Computed values

Compound; System; Method; Remark; Result
the reaction CH2CNHC* → CH2CNC* + H* on Co(0001); -; RPBE//rev-vdW-DF2; not checked against measurements; reaction energy (each species adsorbed separately) 0.04 eV
the gas-phase reaction MoCp(allyl)(CO)2 + H2 → Mo(allyl)H(CO)2 + CpH; -; transition-state theory on ωB97M(2)//PBE0-D3(BJ); "not checked against measurements; the saddle lies below the separated products; oxidative addition wasn't searched"; "log10 of the rate per molecule in s⁻¹ under 100 Pa of the co-reactant (200 °C) -23.9; log10 of the rate per molecule in s⁻¹ under 100 Pa of the co-reactant (300 °C) -18.6; log10 of the rate per molecule in s⁻¹ under 100 Pa of the co-reactant (400 °C) -15.1"
Al on Te's site in free-standing monolayer 2H-MoTe2; -; r2SCAN+rVV10 + SOC; such values missed their lab check; "transition level above valence band (+1/0) -0.30 eV; transition level below conduction band (+1/0) 1.34 eV; transition level relative to the vacuum level (+1/0) -5.25 eV; transition level above valence band (0/-1) 0.41 eV; transition level below conduction band (0/-1) 0.63 eV; transition level relative to the vacuum level (0/-1) -4.54 eV"
Se vacancy with added H near the interface of amorphous HfO2 on monolayer WSe2; 1.6 Å into the monolayer WSe2 from interface 1; HSE06+D3(BJ); one site in one model; "net spin moment (charge state 0) 1 μB; length of the H atom's shortest bond, to W (charge state 0) 1.895 Å; intrinsic atomic orbital (IAO) charge of the H atom (charge state 0) -0.21 e; largest Hirshfeld spin of one atom, on W (charge state 0) 0.71 μB"
AlN(10-10) surface with every topmost Al capped by one NH2 and every topmost N by one H; "surface N atom (bonded to 3 Al, and to Al of the adsorbate; 1.7 Å below the adsorbate-free surface's top heavy atom) beside the adsorbed product of the step N-H* + AlCl3 → N-AlCl2* + HCl, coverage 1.08 per nm²"; r2SCAN+rVV10; the product may have lower forms; "shortest bond length N-Al 1.90 Å; longest bond length N-Al 1.91 Å; bond length N-Al (to the adsorbate) 1.88 Å"
an isolated pair of neutral Li and Ga atoms; lowest electronic state found, head-on collision, by centre-of-mass energy; scalar-relativistic ωB97M-V; not checked against measurements; "distance of closest approach (at 1000 eV) 0.2688 Å; distance of closest approach (at 3000 eV) 0.1596 Å"
oxygen interstitial near the heterointerface of an amorphous SiO2 film on amorphous InGaZnO4; 6.2 Å into the amorphous InGaZnO4 from interface 2, bonded to 1 In + 1 O + 1 Zn at charge +2, bonded to 2 Ga + 1 In + 1 Zn at charge -2; HISS; "one site in one model; includes a wider rearrangement of the stack; the defect moves or rebonds away from this site; not converged with the cell's size; its depth differs with its charge; the same calculation in HSE06 missed its lab check"; transition level above valence band of amorphous InGaZnO4 (0/-2) 2.44 eV
•Si≡O3 defect near the interface of SiO2 on Si-strained Si0.5Ge0.5(001); 3.6 Å into the amorphous SiO2 from interface 2, total charge 0, reaction: Si• + H2O → Si-OH + H; LC-ωPBE + transition-state theory with a kT/h prefactor; "one path at one site in one model; an end point may not be fully relaxed; more than one step, with one saddle converged; the path dips below its end; not checked against measurements"; "log10 of the zero-point-corrected reverse rate per second (at 125 °C) -0.7; log10 of the zero-point-corrected reverse rate per second (at 400 °C) 5.1"